DFT results

DFT (r2SCAN) predicts that the (001) surface of Mn5Ga2B2 (Cmce) (ending in MnGa2 over B) has an electron work function of 3.99 eV.
DFT (r2SCAN) gives the (001) facet of Sr$_{5}$Sn$_{3}$ (I4/mcm, #140) (terminated by a half layer of Sn over 2 Sr) an electron work function of 3.60 eV.
DFT (r2SCAN) gives the (001) facet of ordered Ge$_{0.3125}$Si$_{0.6875}$ (P1, #1) (terminated by Ge over Si, Ge and Ge) an electron work function of 4.45 eV.
DFT (r2SCAN) gives the (10-11) surface of skutterudite Co2Ge3S3 (R-3) (ending in Ge2S2 over GeS2) an electron work function of 4.97 eV.
DFT (r2SCAN) predicts that the (001) facet of Ca$_{4}$Ni$_{4}$Ge$_{3}$ (Cmcm, #63) (terminated by CaGe over Ca) has an electron work function of 3.17 eV.
DFT (r2SCAN) predicts that the (01$\bar{1}$8) facet of Hf$_{4}$C$_{3}$N (R$\bar{3}$m, #166) (terminated by Hf$_{4}$C$_{3}$N over Hf$_{4}$C$_{3}$N) has an electron work function of 3.24 eV.
DFT (r2SCAN) gives the (101) facet of TiCo$_{2}$B$_{4}$ (Immm, #71) (terminated by a half layer of Ti over B) an electron work function of 4.21 eV.
DFT (r2SCAN) predicts that the (001) surface of Zr7S12 (P-1) (ending in half a plane of Zr over 6 S) has an electron work function of 4.14 eV.
r2SCAN+rVV10 predicts that the (0001) surface of Bi4InTe7 (P-3m1) (ending in Te over Bi, Te and In) has an electron work function of 4.78 eV.
DFT (r2SCAN) predicts that the (10$\bar{1}$0) facet of Zr$_{3}$Ru$_{3}$Ge$_{2}$Si (P$\bar{6}$2m, #189) (terminated by Zr over Ge) has an electron work function of 3.92 eV.
DFT (r2SCAN) gives the (11$\bar{2}$1) facet of TbIrIn (P$\bar{6}$2m, #189) (terminated by 2 Ir over 2 Tb) an electron work function of 3.74 eV.
DFT (r2SCAN) gives the (021) facet of Y$_{2}$Co$_{3}$Si$_{5}$ (Ibam, #72) (terminated by Y$_{2}$Co$_{3}$Si$_{5}$ over Y$_{2}$Co$_{3}$Si$_{5}$) an electron work function of 4.19 eV.
DFT (r2SCAN) gives the (001) facet of Ba$_{3}$BiO$_{6}$ (P2$_{1}$/c, #14) (terminated by O over O and 2 Ba) an electron work function of 4.00 eV.
DFT (r2SCAN) gives the (010) facet of Gd$_{2}$Ni$_{2}$In (Cmmm, #65) (terminated by Gd over Ni) an electron work function of 2.71 eV.
DFT (r2SCAN) gives the (011) surface of Tm3Fe4Ge4 (Immm) (ending in Tm over Fe) an electron work function of 3.32 eV.
DFT (r2SCAN) predicts that the (001) facet of Ti$_{6}$SiN$_{4}$ (Cmcm, #63) (terminated by Ti over N) has an electron work function of 3.43 eV.